First-principles data

Within transition-state theory on rev-vdW-DF2//r2SCAN+rVV10 (no better than guessing on published processes), the initial uptake of HfCl4 after the inhibitor butylphosphonic acid (100 Pa; a full layer wherever it stays) on TiN(111) having a complete layer of O at the next N positions with H on one O in three, as against amorphous SiO₂ with 4.1 OH/nm² (precursor gas at 10 Pa) (remark: this method missed its lab check on sticking probabilities; first steps on ideal surfaces, not a film's selectivity; one patch of a glass that a learned potential made; the slab has a lower form; this approach missed its lab check on selectivity; uptake on SiO2 may be too high; uptake on oxidised TiN is rough) is found to have an orders of magnitude in uptake-rate ratio, oxidized TiN over SiO₂, at 150 °C of 0.0, an orders of magnitude in uptake-rate ratio, oxidized TiN over SiO₂, at 250 °C of 0.0 and an orders of magnitude in uptake-rate ratio, oxidized TiN over SiO₂, at 350 °C of 0.0.